| formula | system | method | remark | result |
|---|---|---|---|---|
| clean rutile SnO2(110) | ordered monolayer of the phosphonic acid C10H6F17O3P (R-PO(OH)2 → RPO3H* + H*, R = 1H,1H,2H,2H-perfluorodecyl, H* on a surface anion), 3.11 molecules per nm², 2 per cell | optB88-vdW on rev-vdW-DF2 geometries | this kind of calculation missed its lab check; sensitive to the slab's thickness; such changes were mostly too negative; a proton has passed between the heads, so the equation gives their average form | ΔΦ (vacuum level shift, no band bending) -0.17 eV |
| pristine Au(111) | ordered monolayer of the phosphonic acid C12H24F3O3P (R-PO(OH)2 → RPO3H* + ½ H2, R = 12,12,12-trifluorododecyl), 4.58 molecules per nm², 1 per cell | optB88-vdW on rev-vdW-DF2 geometries | this kind of calculation missed its lab check; such changes were mostly too negative; noisy by about 0.05 eV; without the herringbone reconstruction | coating-induced work function change 0.36 eV |
| bare AlN(10-10) | ordered monolayer of the carboxylic acid C12H25NO2 (R-COOH → RCOO* + H*, R = 11-aminoundecyl, H* on a surface anion), 2.59 molecules per nm², 2 per cell | r²SCAN+rVV10 on rev-vdW-DF2 geometries | this kind of calculation missed its lab check; such changes were mostly too negative | ΔΦ (vacuum level shift, no band bending) -1.43 eV |
| pristine Ni(111) | ordered monolayer of the thiol C11H24S (R-SH → RS* + ½ H2, R = undecyl), 3.85 molecules per nm², 1 per cell | BEEF-vdW on rev-vdW-DF2 geometries | this kind of calculation missed its lab check; such changes were mostly too negative | coating-induced work function change -1.70 eV |
| bare Ir(111) | ordered monolayer of the thiol C12H10S (R-SH → RS* + ½ H2, R = biphenyl-4-yl), 3.93 molecules per nm², 2 per cell | rev-vdW-DF2 | this kind of calculation missed its lab check; such changes were mostly too negative | coating-induced work function change -1.98 eV |
| bare WC(0001), ending in W | ordered monolayer of the carboxylic acid C19H38O2 (R-COOH → RCOO* + ½ H2, R = octadecyl), 4.55 molecules per nm², 1 per cell | BEEF-vdW on rev-vdW-DF2 geometries | this kind of calculation missed its lab check; such changes were mostly too negative; a carboxylate has bent over, and binds through its carbon too | coating-induced work function change -0.49 eV |
| clean wurtzite ZnO(10-10) slab | ordered monolayer of the amine C10H6F17N (R-NH2 → RNH2*, R = 1H,1H,2H,2H-perfluorodecyl), 2.98 molecules per nm², 1 per cell | r²SCAN+rVV10 on rev-vdW-DF2 geometries | this kind of calculation missed its lab check; such changes were mostly too negative | ΔΦ (vacuum level shift, no band bending) -0.77 eV |
| (001) face of bare monoclinic HfO2 | ordered monolayer of the carboxylic acid C8H8O2 (R-COOH → RCOO* + H*, R = benzyl, H* on a surface anion), 3.79 molecules per nm², 2 per cell | optB88-vdW on rev-vdW-DF2 geometries | this kind of calculation missed its lab check; such changes were mostly too negative; the surface may rebuild to a lower form; includes a rearrangement of the surface | ΔΦ (vacuum level shift, no band bending) -1.64 eV |
| clean GaN(10-10) surface | ordered monolayer of the thiol C6H5F9S (R-SH → RS* + H*, R = 1H,1H,2H,2H-perfluorohexyl, H* on a surface anion), 2.43 molecules per nm², 2 per cell | optB88-vdW on rev-vdW-DF2 geometries | this kind of calculation missed its lab check; such changes were mostly too negative | ΔΦ (vacuum level shift, no band bending) -0.04 eV |